amorphous SiO2 surface bearing 4.1 OH groups per nm², reaction O-Si(SiCl3)Cl2* + H2O → O-Si(SiCl3)Cl(OH)* + HCl (co-reactant's ligand exchange; following O-H* + Si2Cl6 → O-Si(SiCl3)Cl2* + HCl; the grafted Si is bonded to one O of the surface; SiCl3 = trichlorosilyl), A = 1.45 nm² per surface cell by HSE06-D3(BJ)//r²SCAN+rVV10 (remark: r2SCAN+rVV10 missed its lab check on barriers; a higher saddle may lie on the way; one patch of a glass that a learned potential made) => activation barrier relative to the adsorbed state 0.62 eV, ETS relative to separated reactants 0.14 eV, barrier for the back reaction of the adsorbed products 0.61 eV